When gaseous HfH3 (name: hafnium trihydride) is calculated with ωB97M-V without VV10//ωB97X-D3(BJ), the electric dipole moment is 0.63 D.
When an In atom (with a share of the trapped electrons; neighbours O at 2.11, 2.18, 2.26 and 2.40 Å; nearest metal In at 3.18 Å; 1.63 Å from the defect) at an O vacancy (charge 0; the missing O was bonded to 2 In and 1 Ga; nearest metals In at 1.6 Å, In at 1.8 Å, In at 2.7 Å, Ga at 2.8 Å and Ga at 3.4 Å) in amorphous In-Ga-Zn-O (In:Ga:Zn = 2:1:1) is calculated with LAK on r2SCAN geometries (remark: such values missed their lab check, which had only other elements; a learned potential made the glass), the ¹¹⁵In C_Q is -205 MHz and the quadrupolar asymmetry is 0.26.